DFT results

LiPdH2F8 [No. 2]
functional: r²SCAN+rVV10
effective mass of holes at 6° to the b-axis: 4.0 mₑ
hole mass 12° off [101]: 16 mₑ
hole mass 16° off [10−1]: 19 mₑ

K3NaIn2Br6 [C2/m]
functional: r²SCAN+SOC
energy separation of the spin-split valence bands: 0.00 meV
spin-splitting parameter α of the valence band: 0.00 eV Å
energy separation of the spin-split conduction bands: 0.00 meV
CB spin-splitting coefficient α: 0.00 eV Å

MgInAlF6 [No. 149]
functional: HSE06
calculated energy gap: 4.95 eV

Ba2Zn2SnAs4 [C2/m]
functional: r²SCAN+rVV10
elastic stiffness constant C44: 37.3 GPa
elastic stiffness constant C55: 38.3 GPa
elastic stiffness constant C66: 32.7 GPa
elastic stiffness constant C15: 5.7 GPa
elastic stiffness constant C25: -1.5 GPa
elastic stiffness constant C35: 5.4 GPa

Ca2SbBr [No. 15]
functional: r²SCAN+rVV10
heat of formation: -1.63 eV per atom

MnRu4Al3 [No. 123]
functional: r2SCAN
heat of formation: -0.61 eV per atom

scheelite-type KIO4
functional: r2SCAN
ratio of bulk to shear moduli (K/G): 1.83
longitudinal wave velocity: 3.48 km/s
S-wave velocity VS: 1.96 km/s
vm: 2.18 km/s
Debye temperature θD: 252 K
minimum lattice thermal conductivity κ_min: 0.62 W/m-K

Sr4LaMn5O13 [No. 10]
functional: r²SCAN+U
heat of formation: -2.66 eV per atom

SrCeCuTe3 [No. 63]
functional: r²SCAN+rVV10
total magnetic moment per atom: 0.00 μ_B/atom

Cs2CaAg2(SCN)6·2H2O [No. 14]
functional: r²SCAN+rVV10
energy offset between the first and second valence bands: 0.00 eV

Cs2AgCuF6 [I4/mmm]
functional: r²SCAN+U
EFG Vzz (Cs): 0.07 ×10²¹ V/m²
EFG asymmetry parameter η at the Cs site: 0.00
Cs NQCC (absolute value): 0.0058 MHz
highest-frequency Cs NQR line: 0.0012 MHz
EFG Vzz (Ag): 12.9 ×10²¹ V/m²
EFG asymmetry parameter η at the Ag site: 0.00

Zr2V4Co3C3 [C2/c]
functional: r2SCAN
maximum local spin magnetic moment μ_spin within a sphere: 1.71 Bohr magnetons
stabilization energy of the best altermagnetic state over the best competing magnetic state: -4.8 meV per magnetic atom

TaNb3Mo [No. 2]
functional: r2SCAN
intraband plasma frequency: 6.35 eV
√⟨v_F²⟩: 4.90 ×10⁵ m/s
figure of merit ρ0λ: 6.44 ×10⁻¹⁶ Ω m²
min. plasma freq.: 5.56 eV
maximum plasma energy ħω_p: 7.44 eV
ρλ product along the best axis: 4.67 ×10⁻¹⁶ Ω m²

C8H15FN6O4S [No. 2]
functional: HSE06
calculated smallest direct band-gap energy Eg,dir: 4.61 eV
calculated band-gap energy (incl. SOC): 4.54 eV

Li2Cd3(SeO3)4 [No. 2]
functional: r2SCAN
electron effective mass me* (15° off the b-axis): 1.5 mₑ
electron eff. mass (9° off the (100) normal): 1.9 mₑ
electron effective mass along a direction 3° from [001]: 2.9 mₑ

RaHf(BO3)2 [R-3c]
functional: r2SCAN
effective mass of holes in the a–b plane: 1.5 mₑ
hole effective mass along c: 5.8 mₑ

Hf2Mo4Ga3C3 [No. 15]
functional: r2SCAN
partial DOS of Hf 5d states at EF per eV and Hf atom: 0.39
partial DOS of Mo 4d states at EF per eV and Mo atom: 0.90
partial DOS of Ga 4s states at EF per eV and Ga atom: 0.031
partial DOS of Ga 4p states at EF per eV and Ga atom: 0.17
partial DOS of C 2p states at EF per eV and C atom: 0.12

Zr4CuSi [No. 124]
functional: r2SCAN
Zr magnetic moment: 0.07 Bohr magnetons
Cu magnetic moment: 0.04 Bohr magnetons

MgHf2Pd9 [P4/mmm]
functional: r2SCAN
calculated energy gap: 0.00 eV

BaNiAs2 [No. 42]
functional: r2SCAN
EFG Vzz (Ba): -6.80 ×10²¹ V/m²
EFG asymmetry parameter η at the Ba site: 0.02
Ba NQCC (absolute value): 38.8 MHz
highest-frequency Ba NQR line: 19.4 MHz
EFG Vzz (Ni): 0.55 ×10²¹ V/m²
EFG asymmetry parameter η at the Ni site: 0.81

YFeSn3 [No. 65]
functional: r2SCAN
EFG Vzz (Y): 2.29 ×10²¹ V/m²
EFG asymmetry parameter η at the Y site: 0.33
EFG Vzz (Fe): 1.93 ×10²¹ V/m²
EFG asymmetry parameter η at the Fe site: 0.19

Fr2LiGdCl6 [No. 225]
functional: r²SCAN+rVV10
net magnetization: 0.28 T

BaAgIn4 [No. 63]
functional: r2SCAN
absorption cross section per unit volume of a small sphere in water from 400 to 700 nm: 15 μm²/μm³
absorption cross section per unit volume of a small sphere in water from 700 to 1350 nm: 3.1 μm²/μm³

Zr5Pb3Se [No. 193]
functional: r2SCAN
Bader partial charge averaged over Zr sites: 1.19 e
Bader partial charge averaged over Pb sites: -1.54 e
Bader partial charge averaged over Se sites: -1.35 e